Computed values

AlGa2ScO6 [R3, No. 146] / SevenNet-0 (machine-learned potential) / bulk modulus 198 GPa
Nb2Ti2HfN5 [R3m, No. 160] / MACE-MPA-0 (machine-learned potential) / lowest optical phonon at the zone centre (negative if imaginary) 76.58 cm⁻¹
TiWNb2O8 [Pm, No. 6], -0.8% (001) biaxial strain / DFT-PBE / volume 11 Å³/atom
Ni3Pt2CoSi6 [P4mm, No. 99], -0.5% (001) biaxial strain / LDA (VWN) / density of states within about 0.4 eV of the Fermi level 0.286 states/eV per atom
ilmenite-type NiMnO3 / DFT-PBEsol / volume 9 Å³/atom
strontium titanate [P6_3/mmc, No. 194], uniaxial strain ε = +1% along [1-100] / DFT-r2SCAN / electron effective mass 0.71 m_e [expt.: SrTiO3 (Pm-3m): electron mass = 1.3 m_e (density-of-states, degenerate n-type, Schottky barrier tunnelling)]
alpha-PbO2-type silica / DFT-PBEsol / bulk modulus 309 GPa [expt.: SiO2 (amorphous, vitreous silica): bulk modulus = 37.4 GPa (298 K)]
Li2SbVO6 [R-3, No. 148], lattice fixed to that of Li2SbNbO6 / PET-MAD-S 1.6 (machine-learned potential) (remark: without LO-TO splitting) / highest zone-center phonon 771 cm-1
Al3AsSb2 [P3m1, No. 156] / PET-OMAD-S (machine-learned potential) / formation energy -0.2 eV/atom
Mo3WTe8 [Pmm2, No. 25], +1.6% (010) biaxial strain / rev-vdW-DF2 / calculated band gap 0.7 eV
MoW5N6 [P3m1, No. 156], sheared by +3.38% between the [0001] and [1-100] axes / DFT-PBEsol / calculated band gap 0.0 eV
GST124, 2D sheet, εxx = +2%, other strain components zero, x ∥ shortest lattice vector / RPBE / electron affinity 3.9 eV